First-principles data

r²SCAN with HSE06 band edges predicts that a platinum interstitial in ZrSiO4 (zirconium silicate) [I41/amd] (optimal growth conditions for doping, Pt at 0 eV on a chemical-potential scale where the pure element is 0) (remark: a lower state may be missing; not checked against measurements) has a defect formation energy at the valence band maximum (q = +2) of 0.48 eV, a defect formation energy at the valence band maximum (q = +1) of 3.34 eV, a defect formation energy at the valence band maximum (q = 0) of 6.26 eV, a defect formation energy at the valence band maximum (q = -1) of 11.72 eV, a defect formation energy at the valence band maximum (q = -2) of 16.11 eV and a defect formation energy at the valence band maximum (q = -3) of 22.36 eV.